{"compound": "Hf3ZrNb2N6", "space_group": "P3m1", "system": "+1.2% biaxial strain in the (0001) plane", "method": "DFT (r2SCAN)", "lattice parameter a [Å]": 3.214, "c-axis length [Å]": 15.42, "density ρ [g/cm³]": 10.80, "average nearest-neighbor distance [Å]": 2.238, "minimum first-shell coordination distance d_min of Hf [Å]": 2.211, "maximum first-shell bond length around hafnium [Å]": 2.288}
{"compound": "hexagonal barium zirconium selenide", "method": "DFT-PBE", "lattice parameter a [Å]": 7.214, "c-axis length [Å]": 6.425, "density ρ [g/cm³]": 5.339, "average nearest-neighbor distance [Å]": 2.878}
{"compound": "hexagonal N5 Nb4 Ta1", "space_group": "P-6m2", "system": "under biaxial strain of +2.4% in the (11-20) plane", "method": "DFT (r2SCAN)", "lattice parameter a [Å]": 2.995, "c-axis length [Å]": 14.74, "density ρ [g/cm³]": 9.193, "average nearest-neighbor distance [Å]": 2.246, "minimum first-shell coordination distance d_min of Ta [Å]": 2.241, "maximum first-shell bond length around tantalum [Å]": 2.278}
{"compound": "trigonal Si3 Sn1", "space_group": "P-3m1", "method": "DFT-PBEsol", "lattice parameter a [Å]": 4.014, "c-axis length [Å]": 13.35, "density ρ [g/cm³]": 3.619, "average nearest-neighbor distance [Å]": 2.416}
{"compound": "W2CuAl5", "space_group": "P4/mmm", "method": "DFT-PBE", "lattice parameter a [Å]": 3.782, "c-axis length [Å]": 8.249, "density ρ [g/cm³]": 7.966, "average nearest-neighbor distance [Å]": 2.674, "minimum first-shell coordination distance d_min of W [Å]": 2.674, "maximum first-shell bond length around tungsten [Å]": 2.864}
{"compound": "rhombohedral Br1 K1 La1 N1", "space_group": "R3m", "system": "under biaxial strain of +0.8% in the (11-20) plane", "method": "DFT-PBEsol", "lattice parameter a [Å]": 3.910, "c-axis length [Å]": 22.73, "density ρ [g/cm³]": 4.533, "average nearest-neighbor distance [Å]": 2.768, "minimum first-shell coordination distance d_min of La [Å]": 2.397, "maximum first-shell bond length around lanthanum [Å]": 2.410}
{"compound": "rhombohedral Pb1 Sb2 Te4", "space_group": "R-3m", "system": "under biaxial strain of +1.5% in the (0001) plane", "method": "r2SCAN+rVV10", "lattice parameter a [Å]": 4.433, "c-axis length [Å]": 41.64, "density ρ [g/cm³]": 6.755, "average nearest-neighbor distance [Å]": 3.106, "minimum first-shell coordination distance d_min of Sb [Å]": 3.028, "maximum first-shell bond length around antimony [Å]": 3.202, "measured": "unstrained Pb1 Sb2 Te4 (trigonal, R-3m): a = 4.351, c = 41.712 Å"}
{"compound": "monoclinic F3 N3 Sc4", "space_group": "C2", "method": "DFT-PBEsol", "lattice parameter a [Å]": 10.14, "b-axis length [Å]": 5.103, "c-axis length [Å]": 5.658, "density ρ [g/cm³]": 3.655, "average nearest-neighbor distance [Å]": 2.067, "conventional unit-cell parameter β [deg]": 120.0}
{"compound": "Ba3ZrTi2O9", "space_group": "Pmm2", "system": "-2% uniaxial strain along [001]", "method": "DFT (r2SCAN)", "lattice parameter a [Å]": 4.093, "b-axis length [Å]": 12.16, "c-axis length [Å]": 4.076, "density ρ [g/cm³]": 6.082, "average nearest-neighbor distance [Å]": 2.126, "minimum first-shell coordination distance d_min of O [Å]": 1.846}
{"compound": "alpha-cristobalite SiO2", "space_group": "P43212", "method": "DFT-PBEsol", "lattice parameter a [Å]": 5.014, "density ρ [g/cm³]": 2.276, "average nearest-neighbor distance [Å]": 1.630, "minimum first-shell coordination distance d_min of Si [Å]": 1.630, "maximum first-shell bond length around silicon [Å]": 1.631, "measured": "a = 4.971, c = 6.918 Å (tetragonal), density = 2.26 g/cm³ (cristobalite, X-ray density, phase in fly ash sintered at 1200 C, X-ray diffraction)"}
{"compound": "rhombohedral Al1 In6 P3 Sb4", "space_group": "R3m", "method": "DFT-PBEsol", "lattice parameter a [Å]": 4.378, "c-axis length [Å]": 75.25, "density ρ [g/cm³]": 5.169, "average nearest-neighbor distance [Å]": 2.627, "minimum first-shell coordination distance d_min of P [Å]": 2.538, "maximum first-shell bond length around phosphorus [Å]": 2.632}
{"compound": "Sn2SSe", "space_group": "Pmm2", "method": "DFT-PBE", "lattice parameter a [Å]": 4.194, "b-axis length [Å]": 5.961, "c-axis length [Å]": 4.291, "density ρ [g/cm³]": 5.394, "average nearest-neighbor distance [Å]": 2.854, "minimum first-shell coordination distance d_min of Sn [Å]": 2.777}
{"compound": "monoclinic Ge2 Si1", "space_group": "C2/m", "method": "DFT-PBEsol", "lattice parameter a [Å]": 13.12, "b-axis length [Å]": 3.966, "c-axis length [Å]": 5.590, "density ρ [g/cm³]": 4.375, "average nearest-neighbor distance [Å]": 2.389, "conventional unit-cell parameter β [deg]": 115.2}
{"compound": "trigonal Mo1 N2 Zr1", "space_group": "P-3m1", "system": "under biaxial strain of +1% in the (11-20) plane", "method": "DFT-PBE", "lattice parameter a [Å]": 2.986, "c-axis length [Å]": 5.903, "density ρ [g/cm³]": 7.908, "average nearest-neighbor distance [Å]": 2.236, "minimum first-shell coordination distance d_min of Mo [Å]": 2.209, "maximum first-shell bond length around molybdenum [Å]": 2.212}
{"compound": "tetragonal Ba2 O6 Sn1 Ti1", "space_group": "P4/mmm", "method": "DFT-PBEsol", "lattice parameter a [Å]": 4.067, "c-axis length [Å]": 8.097, "density ρ [g/cm³]": 6.659, "average nearest-neighbor distance [Å]": 2.166, "minimum first-shell coordination distance d_min of Sn [Å]": 2.034, "maximum first-shell bond length around tin [Å]": 2.102}
{"compound": "orthorhombic Ca1 O6 Sr1 Ti2", "space_group": "Cmmm", "system": "under biaxial strain of -1% in the (001) plane", "method": "DFT (r2SCAN)", "lattice parameter a [Å]": 7.584, "b-axis length [Å]": 7.670, "c-axis length [Å]": 3.938, "density ρ [g/cm³]": 4.632, "average nearest-neighbor distance [Å]": 2.057, "minimum first-shell coordination distance d_min of O [Å]": 1.922}